Formula; Symmetry; System; Functional; Remark; Result
gas-phase dissociative ionization e⁻ + Ge(O)Me2 → GeMe2⁺ + O + 2 e⁻; -; -; r2SCAN-D4//ωB97X-D3(BJ); not checked against measurements; 0 K thermochemical limit for the reaction 12.65 eV
gaseous WBr4S in the saturated vapor over solid W2Br8S2; -; molecular crystal, space group P21/c, 2 formula units per primitive cell; r2SCAN-D4//rev-vdW-DF2; "the same calculation in rev-vdW-DF2 missed its lab check on differences between like compounds; melting and decomposition are ignored; the crystal's vibrations may need more k-points"; mol. frac. at temp. where VP is 1 Torr 1
RhH(CO)2(ads) → Rh(CO)2(ads) + H(ads) on RhAl(110) with mixed Al/Rh termination; -; -; rev-vdW-DF2; this method puts whole depositions too far uphill; reaction energy at infinite separation of the adsorbed species -0.44 eV
subsurface F (interstitial) at stepped Mo(321); -; 1.8 F atoms/nm², most stable site up to 2.15 Å deep; RPBE on rescaled rev-vdW-DF2 geometries; "the same calculation in rev-vdW-DF2 missed its lab check on pure metals; a host atom moved far off its site"; "formation energy of absorbed fluorine from HF(g) with ½ H2(g) as byproduct (negative means exothermic) 3.93 eV; relative energy vs. surface F 5.64 eV"
antipolar Pbca Hf0.5Zr0.5O2 (001) slab in vacuum (5 cation layers); -; indexed on a 10.0 × 5.2 × 5.1 Å cell, Hf and Zr in alternate planes, bare; r2SCAN+rVV10; not checked against measurements; "surface energy γ (mean of both faces) 2.13 J m⁻²; energy with respect to the bulk monoclinic (P21/c) phase 721.0 meV per cation; parent bulk phase energy with the monoclinic (P21/c) bulk set to zero 22.0 meV per cation; absolute electrostatic potential energy difference between the vacuum regions on either side of the slab 0.00 eV"
A-type lanthana; -; Ti substituting for La; HSE06; "less sure for a partly filled d or f shell; r2SCAN misplaces the host's 4f levels; the host's gap may be too narrow; this method missed its lab check"; "(+/0) CTL above the VBM 4.07 eV; (+/0) CTL below the CBM 1.20 eV"
gaseous HfCl3(NiPr2)⁻; -; doublet, anion of: trichloro(diisopropylamido)hafnium; ωB97X-D3(BJ); -; ZPE correction 5.376 eV
clean cobalt (0001) surface; -; ethanol adsorbed, 0.84 nm² cell, gas at 10 Pa; transition-state theory on r2SCAN+rVV10; -; log10(equilibrium coverage) of the molecularly adsorbed species at 250 °C, as a fraction of sites and with reactions neglected -5.0
amorphous InGaZnO4 (cooled at 270 K/ps); -; "In atom (neighbours O at 2.09, 2.12, 2.13, 2.22, 2.41 and 2.56 Å; nearest metal Zn at 3.19 Å; 3.37 Å from the defect) at an O vacancy (charge +2; the missing O was bonded to 1 In, 1 Ga and 2 Zn; nearest metals Zn at 1.6 Å, In at 2.3 Å, Zn at 2.3 Å, Ga at 2.7 Å and In at 3.4 Å)"; HSE06 ΔSCF on r2SCAN geometries; "not checked against measurements; a learned potential made the glass; without the cell's charged background, about 0.2 eV higher per unit of positive charge"; ΔEB(In 3d) with respect to the pristine-film In average 0.56 eV
bond scission of adsorbed CH3C(CH3)(O)NC(CH3)N that gives CH3C(CH3)NC(CH3)N* and O* on copper (111); -; -; rev-vdW-DF2; this method missed its lab check; intrinsic activation energy of the surface step, from the adsorbed reactant 0.75 eV
gaseous VCl3(SMe); -; name: trichloro(methanethiolato)vanadium; ωB97M-V//ωB97X-D3(BJ); -; "V 3d weight in the hole orbital created by vertical ionization 74 %; Cl 3p weight in the hole orbital created by vertical ionization 20 %; root-mean-square orbital radius r_rms of the electron removed by vertical ionization 1.4 Å"
TiSi2; Fddd; Co on Ti's site at the stacking fault on (001), with a shift of 1/4[110], axes b < a < c; r²SCAN; not checked against measurements; "segregation energy at the site closest to the fault plane (negative = bound) -0.110 eV; minimum segregation energy among sites near the fault, negative if attractive -0.147 eV"